First-principles data

compound	system	functional	remark	result
the reaction Ru(dmbd)(CO)3* → Ru(CH3C(CH2)C(CH2)CH2)(CO)3* + H* on Ru(10-15) precovered with 11.8 H per nm²	1.69 nm² cell, dmbd: 2,3-dimethylbutadiene	harmonic transition-state theory on RPBE//rev-vdW-DF2	may be too fast, as any rise to the separated fragments isn't counted	log10 of the reaction probability per collision from the gas (300 °C, if the layer doesn't block it) -28.1
transfer of one hydrogen atom from SiH4* to the surface, leaving SiH3*, on Cl-modified NiSi(111) (Ni/Si-terminated, 6.9 preadsorbed Cl/nm²)	slab area 1.16 × 10⁻¹⁴ cm² per cell	harmonic transition-state theory on rev-vdW-DF2	this method missed its lab check on clean surfaces' barriers; any barrier to entering the layer is left out	log10 of the reaction probability per collision from the gas (300 °C, if the layer doesn't block it) -3.7
surface reaction SiH2Cl2_ad → SiHCl2_ad + H_ad on Si-terminated WSi2(112) (tetragonal phase) in the presence of 14.5 coadsorbed O per nm²	slab area 1.24 × 10⁻¹⁴ cm² per cell	harmonic transition-state theory on optB88-vdW//rev-vdW-DF2	the same calculation in rev-vdW-DF2 missed its lab check on clean surfaces' barriers; the layer has a lower arrangement that the search missed; the barrier may be too high, as the path starts above the reactants' lowest state; the surface itself rearranges; the layer rearranges into a higher form than its reference, and a lower one may exist; may include a further rebuilding of the surface	log10 of the reaction probability per collision from the gas (300 °C, if the layer doesn't block it) -22.7
reaction Rh(EtCp)(chd)* → Rh(chd)* + (EtCp)* on Rh(111) precovered with 7.6 CO per nm²	1.57 nm² cell, chd: 1,3-cyclohexadiene	harmonic transition-state theory on RPBE//rev-vdW-DF2	a lower path may have been missed; any barrier to entering the layer is left out; DFT didn't follow the whole path; may be too fast, as any rise to the separated fragments isn't counted	log10 of the reaction probability per collision from the gas (300 °C, if the layer doesn't block it) -20.7
the reaction Mo(N(CH3)2)4* → Mo(CH3NCH2)(N(CH3)2)3* + H* on Si-terminated tetragonal MoSi2(112) precovered with 4.8 I per nm²	1.65 nm² cell	harmonic transition-state theory on r2SCAN+rVV10//rev-vdW-DF2	the same calculation in rev-vdW-DF2 missed its lab check on clean surfaces' barriers; the layer rearranges into a higher form than its reference, and a lower one may exist; any barrier to entering the layer is left out; may be too fast, as any rise to the separated fragments isn't counted	log10 of the reaction probability per collision from the gas (300 °C, if the layer doesn't block it) -1.2
dissociation of adsorbed Al(CH3)2Cl into adsorbed Al(CH3)2 and Cl on the Ta-covered, Al-terminated Al3Ta(110) surface (17.9 Ta nm⁻²)	slab area 1.4 × 10⁻¹⁴ cm² per cell	harmonic transition-state theory on RPBE//rev-vdW-DF2	no saddle was found on the path; may be too fast, as any rise to the separated fragments isn't counted	log10 of the reaction probability per collision from the gas (300 °C) 0.0
Mo(CH2CHCHCH2)3* → Mo(CH2CHCHCH2)2(CH2CHCCH2)* + H* on Mo(110) precovered with 11.4 O/nm²	slab area 1.75 × 10⁻¹⁴ cm² per cell	harmonic transition-state theory on r2SCAN+rVV10//rev-vdW-DF2	the same calculation in rev-vdW-DF2 missed its lab check on clean surfaces' barriers; the layer has a lower arrangement that the search missed; the barrier may be far too high, as the path may not begin at the reactant's lowest pose; the layer rearranges into a higher form than its reference, and a lower one may exist; any barrier to entering the layer is left out; may be too fast, as any rise to the separated fragments isn't counted	log10 of the reaction probability per collision from the gas (300 °C, if the layer doesn't block it) 0.0
reaction Ti(CH3)2Cp2* → Ti(CH3)Cp2* + CH3* on Si-terminated C54-TiSi2(111) precovered with 17.6 Ti per nm²	slab area 1.82 × 10⁻¹⁴ cm² per cell	harmonic transition-state theory on RPBE//rev-vdW-DF2	the program warned about an electronic state; a lower path, on which other bonds change too, may exist; only an estimate, as no saddle converged; may be too fast, as any rise to the separated fragments isn't counted	log10 of the reaction probability per collision from the gas (300 °C) 0.0
the reaction AlH3(N(CH3)3)* → AlH3* + N(CH3)3* on Ir(111) precovered with 1.9 hfac per nm²	1.61 nm² cell, hfac: hexafluoroacetylacetonate	harmonic transition-state theory on optB88-vdW//rev-vdW-DF2	the same calculation in rev-vdW-DF2 missed its lab check on clean surfaces' barriers; the barrier may be too high, as the path starts above the reactants' lowest state; only an estimate, as no saddle converged; may be too fast, as any rise to the separated fragments isn't counted; further bonds break past the saddle	log10 of the reaction probability per collision from the gas (300 °C, if the layer doesn't block it) 0.0
reaction AlH3(N(CH3)3)* → AlH3* + N(CH3)3* on Al-terminated θ-CuAl2(001) precovered with 3.3 (Cp) per nm²	slab area 1.83 × 10⁻¹⁴ cm² per cell	harmonic transition-state theory on r2SCAN+rVV10//rev-vdW-DF2	the same calculation in rev-vdW-DF2 missed its lab check on clean surfaces' barriers; the barrier may be far too high, as the path may not begin at the reactant's lowest pose; the saddle has no imaginary mode on a rigid slab; the surface itself rearranges; the layer rearranges into a higher form than its reference, and a lower one may exist; the search may have missed a lower arrangement of the layer; any barrier to entering the layer is left out; may be too fast, as any rise to the separated fragments isn't counted	log10 of the reaction probability per collision from the gas (300 °C, if the layer doesn't block it) -3.3
Co(CO)4(ads) → Co(CO)3(ads) + CO(ads) on the Si-terminated (111) surface of CoSi2 at a CH3 precoverage of 5.4 nm⁻²	slab area 1.12 × 10⁻¹⁴ cm² per cell	harmonic transition-state theory on optB88-vdW//rev-vdW-DF2	the same calculation in rev-vdW-DF2 missed its lab check on clean surfaces' barriers; the surface itself rearranges; any barrier to entering the layer is left out; only an estimate, as no saddle converged; may be too fast, as any rise to the separated fragments isn't counted	log10 of the reaction probability per collision from the gas (300 °C, if the layer doesn't block it) 0.0
dissociation of adsorbed SiH2I2 into adsorbed SiHI2 and H on the Cl-covered, Si-terminated Mo3Si(110) surface (8.9 Cl nm⁻²)	slab area 1.35 × 10⁻¹⁴ cm² per cell	harmonic transition-state theory on rev-vdW-DF2	this method missed its lab check on clean surfaces' barriers; the barrier may be too high, as the path starts above the reactants' lowest state; the surface itself rearranges; the layer rearranges into a higher form than its reference, and a lower one may exist	log10 of the reaction probability per collision from the gas (300 °C, if the layer doesn't block it) -23.0